DFT results

r2SCAN+rVV10//rev-vdW-DF2 gives Al(acac)I* → Al(acac)* + I* on the Al/Sc-terminated Al3Sc(111) surface (acac: acetylacetonate) (remark: this method puts whole depositions too far uphill) a surface reaction energy ΔE, each adsorbate in its own cell of 0.17 eV.

LAK on r2SCAN geometries gives Si (Fd-3m) with Sb on 0.463% of the Si sites (2.3×10²⁰ cm⁻³) (periodic array of neutral dopants, at the undoped r2SCAN lattice, no spin-orbit coupling) (remark: not checked against measurements) a calculated intrinsic band gap of the host material of 1.137 eV.

rev-vdW-DF2 gives the dissociation of CHNH* into CNH* and H* on N-terminated ε-TaN(10-11) a carbon-hydrogen distance in the activated complex (bond being broken) of 1.85 angstrom, an abs(ν_imag) at the TS, rigid slab of 948 cm-1, a net charge on the adsorbate at the saddle point (Bader partitioning) of -1.42 e and a ΔE_ZPE‡ for the forward reaction of -0.19 eV.

LC-ωPBE-D3(BJ)/SMD//B3LYP-D4 gives Sn–O bond cleavage in Sn(CH3)(OH)2-OSn(OH)2CH3 (tin-oxo photoresist cluster model) by NH3 in aqueous solution (microsolvated by 3 extra waters, 1 mol/L etchant, metal binds the entering ligand first) (remark: this method missed its lab check; includes the metal's uptake of water; the metal may hold too few waters; forms with a further bridge, which can be much lower, were left out) a Gibbs free energy of the product complex relative to the separated reactants at 25 °C of -9.0 kJ mol⁻¹.

DFT (LDA) gives wurtzite GaN with Ca on 8.33% of the cation sites and Zr on 8.33% of the cation sites (stress-free, one quasi-random Ga40Ca4Zr4N48 cell, lowest unconstrained path found for polarization reversal in 48 formula units) (remark: not checked against measurements) a polarization reversal barrier of 91.3 meV per formula unit.

HSE06-D3(BJ)//r2SCAN+rVV10 gives the reaction Al* + 3 F* + 3 SiCl4(g) → Al vacancy + AlCl3(g) + 3 SiFCl3(g) at a top Al atom (originally bonded to 3 O and 3 F) on (0001) surface of fluorinated α-Al2O3, 15.3 F atoms/nm² (1.37 nm² supercell) (remark: r2SCAN+rVV10 missed its lab check on which materials etch) an energy of the overall reaction per atom removed of 3.77 eV.

ωB97M-V//ωB97X-D3(BJ) predicts that the gas-phase ion-pair formation e⁻ + HfCpF2 → HfCpF⁺ + F⁻ + e⁻ (remark: not checked against measurements) has an E_th (thermochemical, 0 K) of 9.88 eV.

RPBE predicts that W2N [I4_1/amd, tetragonal] (remark: not checked against measurements; the lattice has imaginary phonons at 295 K in one or more functionals) has a ballistic conductance per unit area across the (001) plane of 0.775 ×10¹⁵ S/m², a ballistic conductance per unit area across the (100) plane of 0.903 ×10¹⁵ S/m², a ballistic conductance per unit area across the (110) plane of 0.896 ×10¹⁵ S/m², a ballistic conductance per unit area across the (101) plane of 0.898 ×10¹⁵ S/m², a ballistic conductance per unit area across the (111) plane of 0.899 ×10¹⁵ S/m² and a ballistic conductance per area, mean over all planes of 0.881 ×10¹⁵ S/m².

vdW-DF2 predicts that PH3 on θ = 0.25 ML O (fcc hollows, 2×2) on Ir(111) (molecular adsorption, coverage 0.98 nm⁻²) (remark: not checked against measurements; at best metastable, as a reacted form is lower in r2SCAN+rVV10) has an adsorption energy, defined as E(adsorbate/surface) − E(surface) − E(free adsorbate) of -1.48 eV.

DFT-r2SCAN gives an O atom (bonded to 3 Ga; 3.89 Å from the defect) at interstitial H (charge -1; as a hydroxyl; nearest metals Ga at 2.2 Å, Ga at 2.7 Å, Ga at 3.0 Å, Ga at 3.2 Å and Ga at 3.3 Å) in glassy Ga2O3 (remark: such values missed their lab check; a learned potential made the glass; metals trap two of the electrons, and in HSE06 such forms are almost never as stable as charge +1; includes a lasting rearrangement of the glass) a ¹⁷O C_Q of 5.26 MHz and an asymmetry η_Q of the quadrupole coupling tensor of 0.40.

r2SCAN+rVV10 predicts that P42/nmc-phase Hf0.5Zr0.5O2 whose cation sites are 12.5% B and whose O sites are 3.12% vacant, the vacancies compensating the dopant (fully relaxed, single Hf14Zr14B4O62 SQS) (remark: the tetragonal cell is distorted, and is tetragonal only on average) has an effective coordination number of O of 2.7 and an average bond length l_av of O of 1.967 angstrom.

rev-vdW-DF2 on r2SCAN+rVV10 geometries predicts that one Xe atom in SiO2 (amorphous, Si:OH = 6:1, model formula Si36O75H6) (passing through the bottleneck of one cell (ring of 9 Si and 9 O), centred 0.57 Å from the nearest atom of the undeformed glass, tightest contact Xe to H at 2.67 Å) (remark: not checked against measurements; the glass is a bond-switching model) has an overall permeation barrier along the optimal minimum-energy path (MEP) through the glass, referenced to the isolated gas species of 2.92 eV and an energy barrier for diffusion along the easiest path through the glass (highest point minus lowest-energy site) of 3.16 eV.

HSE06-D3(BJ)//r2SCAN+rVV10 gives the etch step (*Ge)2(*GeH)SiF + HF(g) + H2O(g) → (*Ge)2SiF2 + *GeH2 + H2O(g) (HF breaking the Si-Ge dimer bond, with H2O as the proton's relay; Ge in place of three of the site's Si neighbours) on (2×1)-reconstructed Si(100) carrying one H on every dimer atom (1.18 nm² supercell) (remark: not checked against measurements) a total adsorption energy of both molecules before reaction, negative if bound of -0.72 eV, a reaction energy from the separated reactants to the separated products of -1.25 eV, a ΔE_rxn (separated reactants → adsorbed products, before desorption) of -1.45 eV and a reaction energy of the product desorption step of 0.20 eV.

RPBE predicts that nickel impurity at the CSL Σ5 (210)[001] symmetric tilt boundary in fcc silver (1 solute atom per 0.75 nm²) (remark: the same calculation in r2SCAN missed its lab check) has an impurity segregation energy from substitutional solution in bulk silver, energetically most favourable site (negative if bound) of -0.26 eV.

B2GP-PLYP-D3(BJ)//ωB97X-D3(BJ) predicts that gaseous AlEt2Cl (name: chlorodiethylaluminium) has an IE_v of 9.38 eV and an adiabatic ionization energy (AIE) of 8.74 eV.

LAK on r2SCAN geometries predicts that an O atom (bonded to 3 In and 1 Ga; 3.92 Å from the defect) at interstitial H (charge +1; as a hydroxyl; nearest metals In at 2.6 Å, Ga at 2.6 Å, In at 2.6 Å, Ga at 2.6 Å and In at 2.9 Å) in amorphous In-Ga-Zn oxide (In:Ga:Zn = 2:1:1) (remark: such values missed their lab check; a learned potential made the glass; includes a lasting rearrangement of the glass) has a ¹⁷O C_Q of -2.15 MHz.

harmonic transition-state theory on optB88-vdW//rev-vdW-DF2 predicts that the reaction Mo(NH2)(Cp)* + H* → Mo(NH2)* + CpH* on Mo/N-terminated β-Mo2N(001) (remark: the same calculation in rev-vdW-DF2 missed its lab check on barriers; only an estimate, as no saddle converged) has a log10 of the forward rate constant in s⁻¹ at 200 °C, per site at unit coverages of -10.9, a log10 of the forward rate constant in s⁻¹ at 300 °C, per site at unit coverages of -6.8, a log10 of the forward rate constant in s⁻¹ at 400 °C, per site at unit coverages of -3.9 and a 300 °C reverse rate constant per site at unit coverages, log10(k/s⁻¹) of 1.0.

RPBE on rescaled PBEsol geometries gives the type A step edge (close-packed, square-microfaceted) on the nitrogen-terminated (111) face of TiN [Fm-3m, cubic] (unreconstructed single-layer step, vicinal (223) surface, terrace width 12.0 Å, second most stable edge termination in PBEsol at mid-range chemical potentials, lowest-coordinated atom Ti (CN 3), deficit of 1.3 N atoms per period relative to bulk and terraces) (remark: the same calculation in r2SCAN+rVV10 missed its lab check; a single point with large forces left, so relaxing it would change the energy; the unreconstructed terrace may be unstable against steps) a step-edge formation energy per repeat (Δμ at the centre of the window between the elemental limits) of -702 meV, a step energy per unit length at chemical potentials midway between the pure-element limits of -232.0 meV/Å, a formation energy per step period at the chemical potential of elemental titanium of -2748 meV and a formation energy per step period at the chemical potential of elemental nitrogen of 1344 meV.

DFT-PBEsol predicts that diffusion of carbon-site silicon via carbon vacancies in cubic diamond (C) (path: the lowest for long-range travel, charge -2) (remark: the same calculation in r2SCAN missed its lab check) has a migration volume (positive if pressure raises the barrier) of 3.2 Å³, a strain derivative of the migration barrier for biaxial strain in the (001) plane (tensile positive), minimum over orientations of -288 meV/%, a rate of change of the diffusion barrier with equibiaxial tensile strain in the (001) plane, highest value over orientations of -5 meV/%, a smallest signed change in migration barrier per unit tensile strain over all orientations, uniaxial stress along [110] of -288 meV/% and a maximum strain derivative of the migration barrier over orientations, uniaxial stress along [110] (tensile strain positive) of 282 meV/%.

transition-state theory on optB88-vdW//r2SCAN+rVV10 predicts that the reaction N-H* + SiMe(NMe2)3 → N-SiMe(NMe2)2* + HNMe2 (SiMe(NMe2)3 = tris(dimethylamino)(methyl)silane) on amorphous Si3N4 with 4.3 NH2 and 4.3 NH per nm² (1.16 nm² cell, gas at 10 Pa) (remark: r2SCAN+rVV10 missed its lab check on sticking probabilities; its edge-sharing tetrahedra may be unusually reactive; one patch of a glass that a learned potential made; the slab has a lower form) has an Arrhenius activation energy for reaction from the adsorbed state (250 °C) of 1.51 eV, a log k (base 10, k in s⁻¹) for the surface reaction from the adsorbed state at 250 °C of -3.8, a base-10 logarithm of the reverse rate coefficient in s⁻¹ at 250 °C of -6.8 and a log10 of the fraction of impinging molecules that react at 250 °C of -14.2.

PBE0-D3(BJ) gives gaseous P(NHMe)3 a shortest centre–ligand P–N bond length of 1.691 angstrom, a longest P–N distance from central atom to ligand of 1.725 angstrom, an IAO atomic charge at the P centre of 0.94 e and an atoms-in-molecules (AIM) charge of the central P atom of 2.10 e.

transition-state theory on ωB97M-V//r2SCAN+rVV10 gives the reaction O-H* + MoOF4 → O-MoOF3* + HF on amorphous TiO2 with 4.1 OH per nm² (1.46 nm² cell, gas at 10 Pa) (remark: r2SCAN+rVV10 missed its lab check on sticking probabilities; one patch of a glass that a learned potential made) an Arrhenius activation energy for reaction from the adsorbed state (250 °C) of 0.65 eV, a log k (base 10, k in s⁻¹) for the surface reaction from the adsorbed state at 250 °C of 6.4, a base-10 logarithm of the reverse rate coefficient in s⁻¹ at 250 °C of 10.9 and a log10 of the fraction of impinging molecules that react at 250 °C of 0.0.

DFT-r2SCAN gives a knocked-on oxygen atom in Si2N2O (sinoite-type, a > b > c, coordinated by 2 Si, 200-atom cell, T = 0 K, initial velocity along [0.34 -0.12 -1], 70° from a bond vector toward a neighbor, aimed to miss the N atom 3.4 Å ahead by 0.9 Å, one run at a recoil energy of 10.9 eV) (remark: not checked against measurements) a total formation energy of the relaxed residual defects of 7.25 eV.

DD-RSH-CAM gives an interstitial silver atom in GeSi3 [P-4m2, tetragonal] (chemically ordered alloy) (remark: a lower state may be missing; this method missed its lab check) a highest stable charge state of 1 e and a lowest stable defect charge state of 0.00 e.

scalar-relativistic CCSD(T) gives an isolated system of one neutral beryllium atom and one neutral silicon atom (ΔE = E_pair − ΣE_atom, lowest electronic state identified) (remark: not checked against measurements) an interaction potential at an internuclear distance of 1.2 Å of 11.51 eV, an interaction potential at an internuclear distance of 1.3 Å of 7.856 eV, an interaction potential at an internuclear distance of 1.4 Å of 5.119 eV, an interaction potential at an internuclear distance of 1.5 Å of 2.851 eV, an interaction potential at an internuclear distance of 1.6 Å of 1.254 eV and an interaction potential at an internuclear distance of 1.8 Å of -0.489 eV.

RPBE ΔSCF on r2SCAN+rVV10 geometries predicts that a surface Al atom (bonded to 6 Ru and 3 Al, and to Cl of the adsorbate; level with the adsorbate-free surface's top heavy atom) beside reacted HCl (split into Cl (on Al and Ru) and H (on Ru)) on RuAl(110) (clean surface) (areal coverage of 1.00 per square nanometer) (remark: its lab check passed, but had no case like this; other products may be lower) has an Al 2p3/2 binding energy shift relative to the substrate peak of 0.64 eV.

r2SCAN+rVV10 gives polar orthorhombic (Pca21) ZrO2 with Sc on 6.25% of the cation sites and compensating vacancies on 1.56% of the O sites ((001) film at -1% biaxial strain, one quasi-random Zr30Sc2O63 cell, uniform polarization reversal with oxygen crossing the cation planes, through Pbcm) an average volume per cation in the transition-state structure of 32.93 Å³ and a calculated VBM–CBM gap (at the transition state) of 3.66 eV.

r2SCAN-D4//ωB97X-D3(BJ) predicts that gaseous SnH2Me2 (name: dihydridodimethyltin) (remark: not checked against measurements; the ion is at best metastable) has an adiabatic electron affinity of -0.52 eV and a vertical detachment energy of the anion of 0.72 eV.

transition-state theory on r2SCAN+rVV10 (no better than guessing on published processes) predicts that the initial uptake of MoO2Cl2 after the inhibitor butylphosphonic acid (100 Pa; a layer with a one-molecule gap in each cell wherever it stays) on bare molybdenum(110) versus amorphous Ta2O5, OH coverage 4.7 nm⁻² (precursor supplied at 10 Pa) (remark: this method missed its lab check on sticking probabilities; first steps on ideal surfaces, not a film's selectivity; one patch of a glass that a learned potential made; the slab has a lower form; this approach missed its lab check on selectivity) has a log10 of the ratio of the uptake rate on Mo(110) to that on Ta2O5 at 250 °C of 3.5.

CCSD(T)//ωB97X-D3(BJ) predicts that gaseous ScMe2 (name: dimethylscandium) (remark: not checked against measurements) has an IE_v of 6.18 eV, an adiabatic ionization energy (AIE) of 6.08 eV and a vertical electron affinity of 0.96 eV.

r2SCAN on an unrelaxed geometry taken from a crystal gives gaseous Cu(C5H2F7N2)2 (C5H2F7N2 has SMILES N=C(C(F)=C([NH-])C(F)(F)F)C(F)(F)F) (from the crystal with space group P21/c, 2 formula units per primitive cell) an energy of the S = 3/2 state relative to the S = 1/2 state of 190 kJ/mol.

scalar-relativistic ωB97M-V gives an isolated system of one neutral technetium atom and one neutral tellurium atom (CM-frame energies, classical scattering off the repulsive wall of the lowest electronic state found) (remark: not checked against measurements) a diffusion cross-section Q⁽¹⁾ at E = 100 eV of 5.48 Å², a diffusion cross-section Q⁽¹⁾ at E = 300 eV of 3.49 Å², a diffusion cross-section Q⁽¹⁾ at E = 1000 eV of 1.93 Å² and a diffusion cross-section Q⁽¹⁾ at E = 3000 eV of 1.05 Å².